DFT results

| Formula | Space group | Functional | Result |
|---|---|---|---|
| orthorhombic perovskite NaSbO3 | - | r²SCAN, harmonic | softest optical mode frequency at the Γ point (r2SCAN, negative for an unstable mode) 111 cm-1; highest q = 0 phonon frequency from the analytic part of the r2SCAN dynamical matrix 819 cm-1; lowest r2SCAN vibrational frequency among modes that double the unit cell (negative for an imaginary mode) 79 cm-1; largest-magnitude imaginary frequency in the r2SCAN phonon spectrum (shown as negative, 0 if none) 0 cm-1; r²SCAN maximum phonon frequency ω_max 825 cm-1; centre of gravity of the r²SCAN vibrational density of states 356 cm-1 |
| zinc hafnium ruthenium oxide (ZnHfRuO6) | P2_12_12_1 | r²SCAN+rVV10 | calculated band gap 0.0 eV |
| BaLa5Ga3 | Pnma | DFT (r2SCAN) | E_form -0.4 eV per atom |
| copper molybdenum sulfide (Cu2Mo2S5) | P312 | r²SCAN+rVV10 | mean atomic volume 17 Å3/atom |